First-principles data

Q: What does evGW0@r2SCAN give for Zn$_5$SeTe$_4$ [Cm]?
A: The calculated energy gap is 2.45 eV.

Q: What does rev-vdW-DF2 give for CoMn$_2$S$_2$O$_4$ [Cm] (uniaxially strained by +0.8% along [010])?
A: The density of states within about 0.2 eV of the Fermi energy is 0.392 states/eV per atom and the highest spin moment of any atom is 2.771 Bohr magnetons.

Task: estimate the DFT (PBEsol) result for Sn$_3$Pt$_2$IrRu$_3$Ti$_3$ [Imm2] (uniaxially strained by +0.75% along [100]).
Answer: E(ε) − E(0) 0.395 meV atom⁻¹ and uniaxial stress (tension positive) 1.121 GPa

Q: What does SevenNet-l3i5 (machine-learned potential) give for RuCoSi [P4/nmm] (+3% biaxial strain in the (001) plane, other dimensions held)?
A: The E(ε) − E(0) is 23.51 meV atom⁻¹ and the average in-plane normal stress (+ tensile, − compressive) is 10.48 GPa.

Task: estimate the DFT (PBEsol) result for a 2D form of tantalum disulfide (TaS$_2$) (+1.2% in-plane uniaxial strain perpendicular to the shortest lattice vector).
Answer: work function Φ 5.96 eV

Task: estimate the MEAM (force field) result for Pd3Co [P63/mmc] (+1.5% biaxial strain in the (0001) plane).
Answer: mean atomic volume 13.9 Å^3/atom

Task: estimate the HSE06 hybrid DFT result for Ba6Bi3N2 [I4/mmm] (+2% uniaxial strain along [110], other dimensions held) (remark: doubtful: it relaxed to a cell whose proportions differ from the given one's by over 8%).
Answer: calculated energy gap 0.00 eV

Q: What does PBEsol+DMFT give for awaruite (FeNi$_3$) ((111) biaxial strain, ε = +4.5%)?
A: The maximum PM-phase persistent d-shell moment is 2.655 Bohr magnetons and the max. d-shell μ$_{inst}$ is 2.835 Bohr magnetons.

Q: What does r2SCAN+D3(BJ) give for Al$_2$Se$_5$ [C2/m] (P = 4.5 GPa)?
A: The mean atomic volume is 21.8 Å^3/atom.

Q: What does HSE06@PBE give for Sn$_2$ZrHfS$_8$ [C2/m] ((001) biaxial strain, ε = +2.4%)?
A: The calculated energy gap is 0.96 eV.

Q: What does vdW-DF-cx give for ScSiSe$_3$ [R$\bar{3}$] ((0001) biaxial strain, ε = +4.5%)?
A: The calculated lowest direct bandgap is 1.456 eV.

Q: What does SevenNet-l3i5 (machine-learned potential) give for PtCr [Pmma] ((001) biaxial strain, ε = -3%)?
A: The mean atomic volume is 13.4 Å^3/atom.

Q: What does vdW-DF-C09 give for SrBaTe$_2$ [P4/mmm]?
A: The compression modulus is 40 GPa.

Task: estimate the DFT (PBEsol) result for MoKRbCl$_4$Br$_2$ [C2] (uniaxially strained by +2.4% along [001]).
Answer: magnetization M 0.22 μ_B/atom

Q: What does AM05 give for AgMgRbTe$_2$ [I$\bar{4}$m2] (remark: without LO-TO splitting)?
A: The highest optical phonon frequency at Γ is 253 cm⁻¹.

Q: What does r2SCAN meta-GGA give for Cd$_6$S$_2$SeTe$_3$ [Cm]?
A: The minimum first-shell coordination distance d$_{min}$ of Te is 2.787 angstrom and the distance from Te to its farthest first-shell neighbor is 2.870 angstrom.

Q: What does r2SCAN meta-GGA give for SnSi$_5$C$_2$ [Pmm2] (+3.6% [010]/[100] shear strain)?
A: The density of states within about 0.2 eV of the Fermi energy is 0.253 states/eV per atom, the E(ε) − E(0) is 5.074 meV atom⁻¹ and the tangential stress is 2.982 GPa.

Task: estimate the r2SCAN meta-GGA result for Hf$_5$S$_4$ [I4/m] (remark: doubtful).
Answer: density of states within about 0.2 eV of the Fermi energy 0.428 states/eV per atom

Task: estimate the SevenNet-0 (machine-learned potential) result for Ga$_2$CuZnSc$_4$ [P4/mmm] (remark: without LO-TO splitting).
Answer: highest optical phonon frequency at Γ 193 cm⁻¹

Task: estimate the HSE06 hybrid DFT result for Ag$_4$Nb [C2/m] (at the lattice parameters of VAg$_4$).
Answer: density of states within about 0.4 eV of the Fermi energy 0.629 states/eV per atom

Q: What does HSE06 hybrid DFT give for Mg2Cu2BiSb [P-4m2]?
A: The ΔE$_f$ is -0.28 eV atom⁻¹.

Task: estimate the PET-OMat-S (machine-learned potential) result for AlGa$_3$NAs$_3$ [P3m1].
Answer: ΔE$_f$ -0.18 eV atom⁻¹

Task: estimate the DFT (PBEsol) result for SnRb$_2$H$_5$F [I4mm] (uniaxially strained by +2.25% along [100]).
Answer: threshold energy for strong absorption (10 per micrometer) 4.375 eV, 589 nm reflectivity 9.551 %, n(589 nm) 1.895, k at 589 nm 0.000, n(193 nm) 1.915 and k at 193 nm 1.310

Q: What does HISS give for MnAgKCl$_6$ [P312]?
A: The magnetization M is 0.33 μ_B/atom.